compound  case  functional  Si-F Wiberg bond order (bond to the leaving group)  intrinsic atomic orbital charge on the central Si [e]  intrinsic atomic orbital charge on the leaving F [e]
second transition state in the aqueous cleavage of the Si-F bond of Si(OH)3-F by OH⁻  2 further explicit waters, etchant at 1 mol/L, associative path; at this point: Si-F breaks  ωB97M-V/SMD//B3LYP-D4  0.24  1.90  -0.66